First-principles data

TaN(001)/a-Al₂O₃/TaN(001) MIM structure with 4.8 added oxygen atoms per nm², added Ta atom (bonded to 6 O at 1.86 to 2.35 Å and 1 N at 2.17 Å; 2.4 Å into the amorphous Al2O3 from the electrode's outer plane) at Ta on Al's site (2.4 Å into the amorphous Al2O3 from the electrode's outer plane) in a stack / r²SCAN (remark: one small model of the interface; the stack has a lower, rebuilt form) / q_Bader(Ta) in the ground state 2.92 e / core-hole-induced increase in on-site electron occupation for bands within about 1 eV of EF 0.73
pristine Ta(110), surface Ta atom (bonded to 10 Ta, and to 2 C of the adsorbate; 0.1 Å above the adsorbate-free surface's top heavy atom; one of 3 alike) beside the adsorbed product of the step RuCp2 → Ru(C5H5)* + C5H5*, surface coverage 0.81 nm⁻² / r2SCAN on r2SCAN+rVV10 geometries (remark: the product may have lower forms) / ground-state q_Bader(Ta) 0.31 e / QTAIM charge of Ta in the presence of the core hole, including the hole's charge -0.42 e / difference between the highest and lowest initial-state Ta 4f7/2 shifts of like atoms 0.27 eV
IrO2 [P42/mnm], interstitial Ta / r²SCAN / q_Bader(Ta) 2.50 e / local magnetic moment on Ta 0 μ_B / relaxation volume 14.7 Å³ / shortest Ta-O interatomic distance 2.04 Å / shortest Ta-Ir interatomic distance 2.50 Å
tungsten (W) [Pm3̄n], Ta(W) center, most favorable crystallographically distinct site / r²SCAN / q_Bader(Ta) 0.88 e / local magnetic moment on Ta 0 μ_B / relaxation volume 1.8 Å³ / shortest Ta-W interatomic distance 2.55 Å
interstitial Ta in amorphous Ru₇₂B₂₈, relaxation started from the biggest holes in the network, averaged over sites / r²SCAN (remark: a learned potential made the glass) / net atomic charge of Ta at its resting site from Bader analysis 1.51 e / Bader atomic volume of Ta in the relaxed resting position 12.3 Å³ / magnetic moment of Ta at rest 0 μ_B / distance from Ta to its nearest neighbor at rest 2.42 Å
interstitial Ta in amorphous Ta₄₀W₃₅Si₂₅, relaxation started from the biggest holes in the network, averaged over sites / r²SCAN (remark: a learned potential made the glass) / net atomic charge of Ta from Bader analysis, saddle point of the easiest hop 0.37 e / Bader volume of Ta at the transition state of the easiest hop 15.8 Å³ / on-site magnetic moment of tantalum at the saddle point of the lowest-activation-energy hop 0 μ_B / closest-atom distance from Ta at the transition state of the lowest-barrier diffusion hop 2.46 Å
bare θ-TaN(0001), ending in Ta, surface Ta atom (bonded to 3 N, and to 2 C, O and Mo of the adsorbate; level with the adsorbate-free surface's top heavy atom) beside reacted Mo(CO)6 (split into C5MoO5 (on Ta) and CO (on Ta)), surface coverage 1.12 nm⁻² / r2SCAN on r2SCAN+rVV10 geometries (remark: the surface is metastable, as it has a lower form; other products may be lower) / ground-state q_Bader(Ta) 1.56 e / QTAIM charge of Ta in the presence of the core hole, including the hole's charge 1.08 e
monoclinic zirconium dioxide [P2₁/c], Ta(Zr)–Ca(Zr) center, charge -1, atom: Ta with 7 O at 1.86 to 2.26 Å, part of the defect / r²SCAN / Ta Bader charge q (ground state) 2.91 e